The reaction Ru(tmm)(CO)3 → Ru(tmm)(CO)2* + CO (Ru(tmm)(CO)3 = tricarbonyl(trimethylenemethane)ruthenium) at a full inhibitor layer of (dimethylamino)dimethyl(3,3,3-trifluoropropyl)silane (bound by SiMe2(C2H4CF3)(NMe2) + H* → SiC5H10F3* + C2H7N; 0.7 per nm²) on methylated amorphous SiO2 (a model of SiOCH), with 2.8 Si-CH3 and 1.4 OH per nm² (1.45 nm² cell, gas at 10 Pa) was studied in transition-state theory on rev-vdW-DF2//r2SCAN+rVV10 (remark: not checked against measurements; one patch of a glass that a learned potential made; the slab may have a lower form; with estimated vibrations), where its Arrhenius activation energy of the reaction from the adsorbed state (250 °C) equals 1.95 eV, its log10 of the rate constant of the reaction from the adsorbed state in s⁻¹ (250 °C) equals -5.7, its log10 of the reverse rate constant in s⁻¹ (250 °C) equals 12.7 and its log10 of the reaction probability per collision (250 °C) equals -19.4.
Within transition-state theory on rev-vdW-DF2//r2SCAN+rVV10, the reaction Ru(PhEt)(Et-chd) → Ru(PhEt)* + Et-chd* (Ru(PhEt)(Et-chd) = (1-ethyl-1,4-cyclohexadiene)(ethylbenzene)ruthenium) on clean (0001) surface of ruthenium (1.01 nm² surface unit cell, gas-phase pressure of 10 Pa) (remark: this method missed its lab check on sticking probabilities; a higher saddle may lie on the way; crowded by its periodic images; the adsorbed molecule has a nearly broken bond) is found to have a Arrhenius activation energy of the reaction from the adsorbed state (250 °C) of 1.24 eV and a log10 of the rate constant of the reaction from the adsorbed state in s⁻¹ (250 °C) of 2.5.
The reaction PH3 → PH2* + H* on H-terminated Ge(100)-(2×1), one H per surface dimer atom (1.28 nm² surface unit cell, gas-phase pressure of 10 Pa) was studied in transition-state theory on HSE06-D3(BJ)//r2SCAN+rVV10 (remark: r2SCAN+rVV10 missed its lab check on sticking probabilities), where its Arrhenius activation energy of the reaction from the adsorbed state (250 °C) equals 1.37 eV, its log10 of the rate constant of the reaction from the adsorbed state in s⁻¹ (250 °C) equals -1.6, its log10 of the reverse rate constant in s⁻¹ (250 °C) equals 0.3 and its log10 of the forward rate per site in s⁻¹, ignoring the reverse reaction (250 °C) equals -9.2.
The reaction [C4H10O3P]H* + Mo(NtBu)2(NMe2)2 → [C4H10O3P]Mo(NtBu)2(NMe2)* + HNMe2 (Mo(NtBu)2(NMe2)2 = bis(tert-butylimido)bis(dimethylamido)molybdenum) at a full inhibitor layer of butylphosphonic acid (bound by BuPO3H2 → PC4H10O3* + ½ H2; 5.4 per nm²) on clean (110) surface of tungsten (1.48 nm² surface unit cell, gas-phase pressure of 10 Pa) was studied in transition-state theory on r2SCAN+rVV10 (remark: not checked against measurements; from a constrained structure, not a true saddle; with estimated vibrations), where its Arrhenius activation energy of the reaction from the adsorbed state (250 °C) equals 5.31 eV, its log10 of the prefactor of the reaction from the adsorbed state in s⁻¹ (250 °C) equals 9.3, its log10 of the rate constant of the reaction from the adsorbed state in s⁻¹ (250 °C) equals -41.9 and its log10 of the reaction probability per collision (250 °C) equals -55.7.
The reaction MoO2Cl2 → MoO2Cl* + Cl* at a full inhibitor layer of benzotriazole (bound by benzotriazole → C6H4N3* + ½ H2; 5.0 per nm²) on clean (100) surface of TiN (1.78 nm² surface unit cell, gas-phase pressure of 10 Pa) was studied in transition-state theory on r2SCAN+rVV10 (remark: not checked against measurements; its electronic state is in doubt; with estimated vibrations), where its Arrhenius activation energy of the reaction from the adsorbed state (400 °C) equals 2.70 eV, its log10 of the prefactor of the reaction from the adsorbed state in s⁻¹ (400 °C) equals 10.5, its log10 of the rate constant of the reaction from the adsorbed state in s⁻¹ (400 °C) equals -9.7, its log10 of the reverse rate constant in s⁻¹ (400 °C) equals 0.2 and its log10 of the forward rate per site in s⁻¹, ignoring the reverse reaction (400 °C) equals -19.4.
Within transition-state theory on rev-vdW-DF2//r2SCAN+rVV10, the reaction [C4H9S]* + HfCpCl3 → Cl* + [C4H9S]Hf(C5H5)Cl2 (HfCpCl3 = trichloro(cyclopentadienyl)hafnium) at a full inhibitor layer of butanethiol (bound by BuSH → C4H9S* + ½ H2; 6.1 per nm²) on clean (111) surface of copper (1.48 nm² surface unit cell, gas-phase pressure of 10 Pa) (remark: not checked against measurements; a surface atom is drawn up, over an unknown barrier; an inhibitor lifts off the surface, over an unknown barrier; from a constrained structure, not a true saddle; with estimated vibrations) is found to have a Arrhenius activation energy of the reaction from the adsorbed state (250 °C) of 3.07 eV, a log10 of the rate constant of the reaction from the adsorbed state in s⁻¹ (250 °C) of -16.9 and a log10 of the reaction probability per collision (250 °C) of -32.4.
Within transition-state theory on r2SCAN+rVV10, the reaction O-H* + MoO2Cl2 → O-MoO2Cl* + HCl at a full inhibitor layer of trimethoxy(propyl)silane (bound by Si(nPr)(OMe)3 + H* → SiC5H13O2* + CH4O; 2.0 per nm²) on amorphous TiO2 with 4.1 OH per nm² (1.46 nm² cell, gas at 10 Pa) (remark: not checked against measurements; from a constrained structure, not a true saddle; one patch of a glass that a learned potential made; the products lie above the transition state; with estimated vibrations) is found to have a Arrhenius activation energy of the reaction from the adsorbed state (400 °C) of 0.68 eV, a log10 of the prefactor of the reaction from the adsorbed state in s⁻¹ (400 °C) of 13.2, a log10 of the rate constant of the reaction from the adsorbed state in s⁻¹ (400 °C) of 8.1 and a log10 of the reaction probability per collision (400 °C) of -0.4.
Within transition-state theory on optB88-vdW//r2SCAN+rVV10, the reaction RuCpEt(CO)2 → RuC9H10O2* (in which the surface's Si-N bond parts; RuCpEt(CO)2 = dicarbonyl(cyclopentadienyl)(ethyl)ruthenium) at a full inhibitor layer of acetic acid (bound by AcOH + NH2* → C2H3O2* + NH3; 4.3 per nm²) on amorphous Si3N4 with 4.3 NH2 and 4.3 NH per nm² (1.16 nm² cell, gas at 10 Pa) (remark: not checked against measurements; its edge-sharing tetrahedra may be unusually reactive; one patch of a glass that a learned potential made; the slab has a lower form; with estimated vibrations) is found to have a Arrhenius activation energy of the reaction from the adsorbed state (250 °C) of 1.76 eV, a log10 of the rate constant of the reaction from the adsorbed state in s⁻¹ (250 °C) of -6.6, a log10 of the reverse rate constant in s⁻¹ (250 °C) of -0.6 and a log10 of the forward rate per site in s⁻¹, ignoring the reverse reaction (250 °C) of -11.5.
The reaction O-H* + HfCp2Me2 → O-Hf(C5H5)2Me* + CH4 (HfCp2Me2 = bis(cyclopentadienyl)dimethylhafnium) at a full inhibitor layer of (dimethylamino)trimethylsilane (bound by SiMe3(NMe2) + H* → SiC3H9* + C2H7N; 2.5 per nm²), less one molecule per cell, on a-HfO2 (6.7 OH/nm²) (1.19 nm² surface unit cell, gas-phase pressure of 10 Pa) was studied in transition-state theory on HSE06-D3(BJ)//r2SCAN+rVV10 (remark: not checked against measurements; one patch of a glass that a learned potential made; with estimated vibrations), where its Arrhenius activation energy of the reaction from the adsorbed state (250 °C) equals 1.18 eV, its log10 of the rate constant of the reaction from the adsorbed state in s⁻¹ (250 °C) equals -0.2, its log10 of the reverse rate constant in s⁻¹ (250 °C) equals -7.3 and its log10 of the reaction probability per collision (250 °C) equals -6.7.
The reaction [C6H6N]* + MoCl5 → Cl* + [C6H6N]MoCl4 at a full inhibitor layer of aniline (bound by aniline + OH* → C6H6N* + H2O; 2.7 per nm²), less one molecule per cell, on amorphous MoO3 surface bearing 4.1 OH groups per square nanometer, a model of the native oxide on Mo metal (1.46 nm² surface unit cell, gas-phase pressure of 10 Pa) was studied in transition-state theory on optB88-vdW//r2SCAN+rVV10 (remark: not checked against measurements; a structure isn't fully relaxed; an inhibitor lifts off the surface, over an unknown barrier; from a constrained structure, not a true saddle; its electronic state is in doubt; one patch of a glass that a learned potential made; with estimated vibrations), where its Arrhenius activation energy of the reaction from the adsorbed state (400 °C) equals 1.17 eV, its log10 of the rate constant of the reaction from the adsorbed state in s⁻¹ (400 °C) equals 4.5 and its log10 of the reaction probability per collision (400 °C) equals -0.3.
Within transition-state theory on optB88-vdW//r2SCAN+rVV10, the reaction HfCl4 → HfCl3* + Cl* at a full inhibitor layer of acetylacetone (enol) (bound by Hacac → C5H7O2* + ½ H2; 3.3 per nm²), less one molecule per cell, on clean (110) surface of molybdenum (1.54 nm² surface unit cell, gas-phase pressure of 10 Pa) (remark: not checked against measurements; with estimated vibrations) is found to have a Arrhenius activation energy of the reaction from the adsorbed state (250 °C) of 0.27 eV, a log10 of the rate constant of the reaction from the adsorbed state in s⁻¹ (250 °C) of 10.5, a log10 of the reverse rate constant in s⁻¹ (250 °C) of 10.7 and a log10 of the forward rate per site in s⁻¹, ignoring the reverse reaction (250 °C) of 4.1.
Within transition-state theory on ωB97M-V//r2SCAN+rVV10, the reaction Si-H* + SiHCl3 → Si-Cl* + SiH2Cl2 on Si(100)-(2×1), with one H on each dimer atom (1.18 nm² cell, gas at 10 Pa) (remark: r2SCAN+rVV10 missed its lab check on sticking probabilities) is found to have a Arrhenius activation energy of the reaction from the adsorbed state (250 °C) of 1.73 eV, a log10 of the rate constant of the reaction from the adsorbed state in s⁻¹ (250 °C) of -4.2, a log10 of the reverse rate constant in s⁻¹ (250 °C) of -3.7 and a log10 of the reaction probability per collision (250 °C) of -17.5.
The reaction [C5H7O2]* + Mo(cht)(CO)3 → [C5H7O2]Mo(cht)(CO)2* + CO (Mo(cht)(CO)3 = tricarbonyl(cycloheptatriene)molybdenum) at a full inhibitor layer of acetylacetone (enol) (bound by Hacac + OH* → C5H7O2* + H2O; 3.6 per nm²) on amorphous Al2O3 with 7.2 OH per nm² (1.11 nm² cell, gas at 10 Pa) was studied in transition-state theory on r2SCAN+rVV10 (remark: not checked against measurements; an unconfirmed saddle; one patch of a glass that a learned potential made; the slab has a lower form; with estimated vibrations), where its Arrhenius activation energy of the reaction from the adsorbed state (250 °C) equals 1.70 eV, its log10 of the prefactor of the reaction from the adsorbed state in s⁻¹ (250 °C) equals 11.8, its log10 of the rate constant of the reaction from the adsorbed state in s⁻¹ (250 °C) equals -4.6, its log10 of the reverse rate constant in s⁻¹ (250 °C) equals 10.6 and its log10 of the reaction probability per collision (250 °C) equals -17.8.
Within transition-state theory on rev-vdW-DF2//r2SCAN+rVV10, the reaction O-H* + SiH3Me → O-SiH2Me* + H2 (SiH3Me = methylsilane) on amorphous Si2N2O with surface coverages of 1.7 nm⁻² for NH2, 3.4 nm⁻² for OH and 3.4 nm⁻² for NH (1.18 nm² surface unit cell, gas-phase pressure of 10 Pa) (remark: this method missed its lab check on sticking probabilities; its edge-sharing tetrahedra may be unusually reactive; one patch of a glass that a learned potential made; the slab has a lower form) is found to have a Arrhenius activation energy of the reaction from the adsorbed state (250 °C) of 1.22 eV, a log10 of the rate constant of the reaction from the adsorbed state in s⁻¹ (250 °C) of -0.4, a log10 of the reverse rate constant in s⁻¹ (250 °C) of -6.9 and a log10 of the reaction probability per collision (250 °C) of -13.1.
The reaction Mo(C6H6)2 → Mo(C6H6)* + C6H6 on hydroxylated monoclinic ZrO2(-111), with 4.5 bridging OH per nm² (1.33 nm² cell, gas at 10 Pa) was studied in transition-state theory on r2SCAN+rVV10 (remark: this method missed its lab check on sticking probabilities; a lower path may exist; from a constrained structure, not a true saddle; with estimated vibrations), where its Arrhenius activation energy of the reaction from the adsorbed state (250 °C) equals 2.32 eV, its log10 of the prefactor of the reaction from the adsorbed state in s⁻¹ (250 °C) equals 12.2 and its log10 of the rate constant of the reaction from the adsorbed state in s⁻¹ (250 °C) equals -10.1.
Within transition-state theory on r2SCAN+rVV10, the reaction Mo(cht)(CO)3 → Mo(cht)(CO)2* + CO (Mo(cht)(CO)3 = tricarbonyl(cycloheptatriene)molybdenum) on a-Ta2O5 (4.7 OH/nm²) (1.27 nm² surface unit cell, gas-phase pressure of 10 Pa) (remark: this method missed its lab check on sticking probabilities; one patch of a glass that a learned potential made; other bonds change too; the slab has a lower form) is found to have a Arrhenius activation energy of the reaction from the adsorbed state (250 °C) of 1.54 eV, a log10 of the prefactor of the reaction from the adsorbed state in s⁻¹ (250 °C) of 12.1, a log10 of the rate constant of the reaction from the adsorbed state in s⁻¹ (250 °C) of -2.7, a log10 of the reverse rate constant in s⁻¹ (250 °C) of 5.6 and a log10 of the reaction probability per collision (250 °C) of -8.9.